DFT results

## trigonal AcScTeO$_6$ in P312
DFT-PBEsol results
remark: without LO-TO splitting
maximum zone-center phonon frequency (no LO-TO splitting): 674 cm⁻¹